First-principles data

GaN (gallium nitride), zinc on the gallium site neighboring a nitrogen vacancy defect (Zn(Ga)–Vac(N)), charge 0, atom: Ga with 3 N at 1.95 to 1.96 Å, 1.9 Å from the defect by HSE06 ΔSCF on r2SCAN geometries (remark: such values missed their lab check, which had only other elements) -> Ga 2p XPS chemical shift relative to the defect-free host 0.27 eV
amorphous 3:2:1 indium-gallium-zinc oxide, Ga atom (neighbours O at 1.84, 1.87, 1.87 and 1.89 Å; nearest metal Ga at 3.15 Å; 1.72 Å from the defect) at an O vacancy (charge +2; the missing O was bonded to 1 In and 2 Ga; nearest metals Ga at 1.7 Å, In at 2.4 Å, Ga at 2.9 Å, Ga at 3.0 Å and In at 3.4 Å) by HSE06 ΔSCF on r2SCAN geometries (remark: not checked against measurements; a learned potential made the glass; includes a lasting rearrangement of the glass; without the cell's charged background, about 0.2 eV higher per unit of positive charge) -> XPS chemical shift ΔEb of the Ga 2p level relative to its mean in the defect-free film 0.27 eV
amorphous In-Ga oxide (In:Ga = 2:1), Ga atom (neighbours O at 1.80, 1.80, 1.86 and 1.88 Å; nearest metal In at 2.91 Å; 2.94 Å from the defect) at an O vacancy (charge +2; the missing O was bonded to 1 In and 2 Ga; nearest metals Ga at 2.6 Å, In at 2.7 Å, In at 2.9 Å, Ga at 2.9 Å and Ga at 3.5 Å) by HSE06 ΔSCF on r2SCAN geometries (remark: not checked against measurements; a learned potential made the glass; includes a lasting rearrangement of the glass; without the cell's charged background, about 0.2 eV higher per unit of positive charge) -> XPS chemical shift ΔEb of the Ga 2p level relative to its mean in the defect-free film -0.19 eV
amorphous 1:1:2 indium-gallium-zinc oxide, Ga atom (neighbours O at 1.83, 1.84 and 1.84 Å; H at 1.63 Å; nearest metal Zn at 3.10 Å; 1.63 Å from the defect) at an O vacancy holding one H (charge +1; as H on metal; the missing O was bonded to 2 Ga and 1 Zn; nearest metals Ga at 1.8 Å, Zn at 2.2 Å, Ga at 2.9 Å, Zn at 3.1 Å and Zn at 3.2 Å) by HSE06 ΔSCF on r2SCAN geometries (remark: not checked against measurements; a learned potential made the glass; includes a lasting rearrangement of the glass; without the cell's charged background, about 0.2 eV higher per unit of positive charge) -> XPS chemical shift ΔEb of the Ga 2p level relative to its mean in the defect-free film 0.27 eV